formula, symmetry, system, theory, remark, result, observed
Au1 Ti1 Zn6, P4/mmm, 197Au Mössbauer spectroscopy, r2SCAN, -, gold quadrupole splitting Δ -0.51 mm/s; principal component of the electric field gradient at the gold site -4.82 ×10²¹ V/m²; asymmetry parameter η of the Au EFG tensor 0.00, -
Bi6 Ca1 O20 V4, P-1, "point defect Pm_{Ca}, in the growth that favours it most", r²SCAN with HSE06 band edges, further charges may be stable, defect formation enthalpy with the Fermi energy at midgap -0.48 eV, -
Al1 Fe2 Rh3, Cmmm, -, r²SCAN + spin-orbit coupling, -, anisotropy constant K 0.30 MJ/m³; MCA energy 0.074 meV per magnetic atom; magnetocrystalline anisotropy field μ₀H_A 0.58 T; magnetic hardness parameter κ 0.47; upper limit of the energy product 327 kJ/m³, -
Au2 Ba2 Sn1, C2/c, -, r2SCAN, -, Au NQCC (absolute value) 576 MHz; highest zero-field quadrupole resonance frequency of the Au nuclei 298 MHz, -
Lu2Ru0.5Sn1.5O7, Fd-3m, random mixed crystal, r2SCAN, -, average magnitude of the local Ru spin moment (atomic spheres) 1.23 Bohr magnetons, -
Hg2 Mn1 Se6 Ta2, C2/m, -, r²SCAN+rVV10, -, highest zero-field quadrupole resonance frequency of the Mn nuclei 0.442 MHz, -
Ni4 Pt1, Imma, -, r2SCAN, -, principal component of the electric field gradient at the platinum site -5.19 ×10²¹ V/m²; asymmetry parameter η of the Pt EFG tensor 0.96, -
As4 Fe3 Mn1, Pm, -, r²SCAN + spin-orbit coupling, -, Mn orbital moment for magnetization along [1 0 −0.16] 0.025 Bohr magnetons; orbital moment μL of Mn for b-axis magnetisation 0.023 Bohr magnetons, -
Cs1 Cu1 S6, P-1, on the r2SCAN+rVV10 structure, G0W0@PBE, -, theoretical smallest valence-to-conduction band separation at the same k-point 2.31 eV, band gap = 2.2 eV
2H-BaNiO3, -, "point defect Cl_{O}, in the growth that favours it most", r²SCAN with HSE06 band edges, further charges may be stable, defect formation enthalpy with the Fermi energy at midgap 1.78 eV, -
Mg2Al3CrS8, R-3m, -, r²SCAN + spin-orbit coupling, -, Cr orbital magnetic moment (spin quantization axis along c) -0.016 Bohr magnetons; orbital magnetic moment of chromium with spins along the a axis -0.016 Bohr magnetons, -
ScMnPdPt, Pmmm, -, r²SCAN + spin-orbit coupling, -, orbital magnetic moment of manganese with spins along the a axis 0.018 Bohr magnetons; orbital moment μL of Mn for b-axis magnetisation 0.015 Bohr magnetons, -
Al2 O3, Pna21, -, r2SCAN, signs depend on the cell's orientation, r13^ion -0.05 pm/V; r51^ion 0.08 pm/V, -
Cr2 Ir1 V8, C2/m, -, r2SCAN, -, Ir NQCC (absolute value) 103 MHz; highest zero-field quadrupole resonance frequency of the Ir nuclei 53.0 MHz, -
cubic antiperovskite Sr3BiN, -, point defect Bi_{N}, DD-RSH-CAM, -, (1+/0) donor level above the valence band 0.09 eV; (1+/0) donor level below the conduction band 0.87 eV, -
(C6H4O2)(C6I2F4), P-1, -, r²SCAN+rVV10 shifted to the HSE06 gap, -, direct-transition absorption coefficient α(589 nm) 3.5 per μm, -